Computed values

NH2 adsorbed on Al3Sc(111) exposing both Al and Sc atoms | optB88-vdW//rev-vdW-DF2 (remark: the same calculation in rev-vdW-DF2 missed its lab check) | formation energy (against NH3(g) and H2(g)) -1.10 eV
clean monoclinic HfO2(-111), ordered monolayer of the thiol C11H24S (R-SH → RS* + H*, R = undecyl, H* on a surface anion), 2.29 molecules per nm², 1 per cell | rev-vdW-DF2 (remark: not checked against measurements) | reaction energy per molecule (from the uncoated surface and the gas, negative if favourable) -2.39 eV | reaction energy per area (from the uncoated surface and the gas, negative if favourable) -5.5 eV/nm²
wz-Al0.75Sc0.25N:Ca,Hf with 4.17% Ca and 4.17% Hf as percentages of all cation sites, stress-free, one quasi-random Al32Sc12Hf2Ca2N48 cell | HSE (remark: the same calculation in r2SCAN+rVV10 missed its lab check) | electromechanical coupling kt² 17.4 %
TiN(111), with a full layer of O in the places of the next N, after adsorbing 6.5 F per nm², 0.93 nm² cell | r²SCAN+rVV10 (remark: a rebuilt layer, which a real surface needn't reach; from a provisional projection) | mean ICOHP of the intact back bonds to O before the modification (lifted surface Ti bonded to 3 F of the added atoms) -4.21 eV | mean ICOHP of the intact back bonds to O after the modification (lifted surface Ti bonded to 3 F of the added atoms) -3.43 eV